DFT results

ZB indium monophosphide, pair made of hydrogen at an interstitial site and a vacancy on the phosphorus sublattice (H_{i}–V_{P}), charge +1, spin 1/2, about Cs symmetry, nucleus: In with 4 P at 2.55 to 2.56 Å, 4.23 Å from the atom with the most spin, mean of 2 alike | HSE06 (remark: this charge is never the stable one; the isotropic part lacks core polarization) | principal ¹¹⁵In hyperfine value (smallest in size): 127 MHz | principal ¹¹⁵In hyperfine value (middle in size): 130 MHz | principal ¹¹⁵In hyperfine value (largest in size): 152 MHz